When a Li substitutional on Cd (LiCd) in CdSrRb₂As₂ (P4̄m2) (1 in every 4 substituted) is calculated with HSE06, the theoretical widest DOS gap near the Fermi level EF is 0.934 eV, the theoretical electronic gap between occupied and empty levels is 0.000 eV, the total magnetic moment per cell is 1 μ_B and the largest single-site spin moment (m_max) is 0.101 μ_B.
We ran PBEsol on Pd₃Pt₂Fe₃ (P4̄m2) and found that its cell length a is 3.791 angstrom and its lattice constant c is 7.629 angstrom.
We ran HSE06 on the (100) AlInS₂ surface (I4/mcm) (3.9 Å thick film) and found that its valence band maximum below the vacuum level is 6.02 eV.
When neutral O at an interstitial site (Oᵢ) in CuPdCa₂P₂ (P6̄m2) (supercell of 24 atoms) is calculated with r2SCAN, the largest host-atom relaxation distance is 0.146 angstrom.
We ran HSEsol on the (100) Au₄Rh surface (I4/m) (9.5 Å thick film) (remark: doubtful: it includes the strain energy of another functional's geometry) and found that its specific surface energy is 1.73 J m⁻².
When a neutral vacancy on the Zr sublattice (VZr) (12-fold site) in Ni₂Zr₃Si₄ (C2/m) (supercell of 27 atoms) is calculated with r²SCAN+rVV10, the near-Fermi-level density of states (DOS, window half-width ≈ 0.4 eV) is 0.462 states/eV per atom.
When TaTi2Cr3P3 (Amm2) is calculated with HSE06, the heat of formation is -0.70 eV atom⁻¹.
We ran HISS on a Li substitutional on Pd (LiPd) in orthorhombic PdSi (1 in every 16 substituted) and found that its near-Fermi-level density of states (DOS, window half-width ≈ 0.4 eV) is 0.214 states/eV per atom.
We ran PBEsol on BiBaS₂F (P4/nmm) and found that its heat of formation is -1.81 eV atom⁻¹.
We ran rVV10 on Sn₂VTiSe₈ (P1) and found that its near-Fermi-level density of states (DOS, window half-width ≈ 0.4 eV) is 0.535 states/eV per atom, its spin polarization near the Fermi level is 22.23 % and its largest single-site spin moment (m_max) is 0.826 μ_B.
When Al₉Co₂Y₃ (Immm) is calculated with PBEsol, the near-Fermi-level density of states (DOS, window half-width ≈ 0.4 eV) is 0.426 states/eV per atom.
We ran r²SCAN+SOC on the (101) Pd₅Rh surface (P4/mmm) (5.3 Å thick film) (remark: doubtful: it includes the strain energy of another functional's geometry) and found that its specific surface energy is 1.88 J m⁻².